First-principles data

Formula & Symmetry & Theory & Result \\
\hline
barium strontium uranium oxide (BaSr$_{4}$U$_{3}$O$_{14}$) & Cmce & HSE06 & calculated band gap 4.0 eV \\
Sr-Pt-In compound SrPt$_{2}$In$_{3}$ & Cmcm & r²SCAN & volume 23 Å3/atom \\
Li$_{2}$MoSiN$_{4}$ & I$\bar{4}$ & HSE06 & calculated band gap 3.1 eV \\
WSe$_{6}$AtCl$_{6}$ & P$\bar{1}$ & r2SCAN+rVV10 & conduction-band effective mass at 17° from the a axis 1.8 m_0; effective electron mass at 17° to the b* axis 3.2 m_0 \\
GaCrSbO$_{6}$ & P4$_{2}$nm & r2SCAN+U & hydrostatic pressure coefficient of the energy gap 16.0 meV/GPa; calculated band gap volume deformation potential -3.66 eV; calculated logarithmic volume derivative of the minimum direct bandgap -1.84 eV; logarithmic volume derivative of the magnetic moment 0.51; bulk modulus −V(∂P/∂V) 229 GPa \\
Ba-Au-In compound BaAuIn$_{2}$ & Cmcm & r²SCAN & interband imaginary permittivity ε″ at 3 eV 14; interband imaginary permittivity ε″ at 5 eV 4.0 \\
Ti-Ir-Zn compound Ti$_{5}$Ir$_{6}$Zn & Immm & r²SCAN & plasma frequency 4.00 eV; RMS Fermi velocity 3.48 ×10⁵ m/s; electrical resistivity times electron MFP 12.4 ×10⁻¹⁶ Ω m²; minimum unscreened plasma frequency 2.58 eV; max. plasma freq. 5.77 eV; ρλ product along the best axis 6.21 ×10⁻¹⁶ Ω m² \\
bismuth aluminum selenide (BiAlSe$_{2}$) & R$\bar{3}$m & r2SCAN+rVV10 & interband imaginary permittivity ε″ at 3 eV 9.4; interband imaginary permittivity ε″ at 5 eV 5.7 \\
sodium copper manganese fluoride (Na$_{2}$CuMnF$_{8}$) & C2/m & r2SCAN+U & calculated band gap 1.8 eV \\
gallium chromium sulfide (GaCr$_{4}$S$_{8}$) & F$\bar{4}$3m & r²SCAN & volume 19 Å3/atom \\
C$_{12}$H$_{16}$F$_{6}$N$_{2}$O$_{4}$V$_{2}$ & P$\bar{1}$ & r2SCAN+rVV10 & hydrostatic pressure coefficient of the energy gap 137 meV/GPa; calculated band gap volume deformation potential -3.79 eV; calculated logarithmic volume derivative of the minimum direct bandgap -3.84 eV; logarithmic volume derivative of the magnetic moment 0.08; bulk modulus −V(∂P/∂V) 27.7 GPa \\
potassium plutonium aluminum antimonide (K$_{2}$PuAl$_{2}$Sb$_{4}$) & C2/m & r2SCAN+rVV10 & energy above the convex hull 42 meV atom⁻¹; crystal binding energy relative to isolated atoms 3.24 eV/atom; mass density 5.05 g cm⁻³; formation energy with SOC -0.553 eV/atom \\